Computed values

crystal  case  theory  remark  ¹¹⁵In NMR quadrupolar coupling parameter C_Q [MHz]  asymmetry parameter η of the electric field gradient tensor
a-InGaZnO4 (low density, 5.24 g/cc)  In atom (bonded to 6 O at 2.08 to 2.63 Å), defect-free, melt-quenched sample 7  DFT (r2SCAN)  such values missed their lab check, which had only other elements; a learned potential made the glass  202  0.40